1. Mn2Ni3Rh3 (space group No. 47): r²SCAN largest on-site spin moment (sphere-integrated) 3.61 μ_B
2. Ca2MnWN4 (space group No. 31): r²SCAN largest on-site spin moment (sphere-integrated) 3.77 μ_B, E(best non-AM order) − E(best AM order) -32 meV per magnetic atom
3. K3V3O8 (space group No. 164): r²SCAN+U largest on-site spin moment (sphere-integrated) 1.48 μ_B
4. ScCr6Ge6 (space group Amm2): r²SCAN largest on-site spin moment (sphere-integrated) 2.66 μ_B
5. Sr2Ti2O5 (space group No. 55): r²SCAN+U largest on-site spin moment (sphere-integrated) 0.46 μ_B, E(best non-AM order) − E(best AM order) -54 meV per magnetic atom
6. Sr3Co4Si4 (space group No. 217): r²SCAN largest on-site spin moment (sphere-integrated) 0.92 μ_B
7. TlCmS2 (space group No. 166): r²SCAN+rVV10 largest on-site spin moment (sphere-integrated) 6.68 μ_B
8. Zr3Ga2 (space group No. 127): r²SCAN largest on-site spin moment (sphere-integrated) 0.57 μ_B